DFT results

Sr5Sn2P6 (space group Pbam, No. 55) was studied in r²SCAN+rVV10, where its elastic constant (C11) equals 88.5 GPa, its elastic constant (C12) equals 37.0 GPa, its elastic constant (C13) equals 21.9 GPa, its elastic constant (C22) equals 84.8 GPa, its elastic constant (C23) equals 27.4 GPa and its elastic constant (C33) equals 105 GPa.
Within DFT-r2SCAN, Mg4InGa2 (space group P1, No. 1) is found to have a resistivity times mean free path along worst axis of 26.4 ×10⁻¹⁶ Ω m².